First-principles data

ZrRu6Ge3Si3 [P-6m2, #187] / PET-OMat-S (machine-learned potential) / lowest optical phonon frequency at Γ (imaginary shown as negative) -161.8 cm⁻¹